First-principles data

DFT-r2SCAN run on W2B7 (P321) finished: heat of formation = -0.02 eV/atom
DFT-r2SCAN run on LaBi2O4Br (P4/mmm) finished: heat of formation = -2.12 eV/atom